First-principles data

Compound & Symmetry & System & Functional & Remark & Result \\
\hline
Ba3Mo2O6N2 & #166 & - & r²SCAN & has imaginary modes; without LO-TO splitting & highest Γ-point phonon frequency 1010 1/cm \\
nickelphosphide (Ni3P) & - & Ni 2p core level, reference: NiAl, in space group 221 & r²SCAN & - & binding energy with respect to EF 852.54 eV; core-electron binding energy shift (ΔCEBE) -0.26 eV; ΔBE (initial-state contribution) -0.09 eV; core-hole screening contribution to the binding energy shift -0.17 eV \\
Y2P4O13 & #20 & holes & r²SCAN+SOC & - & S at carrier concentration 1e+18 cm⁻³ and T = 900 K 778 uV/K; S at carrier concentration 1e+19 cm⁻³ and T = 900 K 580 uV/K; S at carrier concentration 1e+20 cm⁻³ and T = 900 K 381 uV/K; S at carrier concentration 1e+21 cm⁻³ and T = 900 K 180 uV/K \\
LaLuO3 & Pnma & holes & r²SCAN+SOC & - & S at carrier concentration 1e+18 cm⁻³ and T = 300 K 688 uV/K; S at carrier concentration 1e+19 cm⁻³ and T = 300 K 491 uV/K; S at carrier concentration 1e+20 cm⁻³ and T = 300 K 305 uV/K; S at carrier concentration 1e+21 cm⁻³ and T = 300 K 153 uV/K \\
Nb & #66 & - & r²SCAN & - & superconducting transition temperature for μ* = 0.10 7.9 K; superconducting transition temperature for μ* = 0.16 4.9 K \\
PdF4 & Fdd2 & - & r²SCAN & signs depend on the cell's orientation & SHG tensor component d31 -24.5 pm/V; SHG tensor component d32 -18.3 pm/V; SHG tensor component d33 0.89 pm/V \\
Sc2Te3 & P21/m & at 600 K & r²SCAN+rVV10 & - & lattice thermal conductivity κL in the a direction 1.3 W/(m K); b-axis lattice thermal conductivity 2.3 W/(m K); lattice thermal conductivity κl in the c direction 1.3 W/(m K) \\
Ag2NiGeS4 & P1 & - & r²SCAN & - & highest phonon frequency ω_max 388 1/cm; maximum ωLO(Γ) 388 1/cm; centroid of the phonon DOS 191 1/cm; Debye temperature θD from the average phonon frequency 367 K; width of the widest forbidden frequency range between phonon bands 23 1/cm; zero-point energy 35.5 meV per atom \\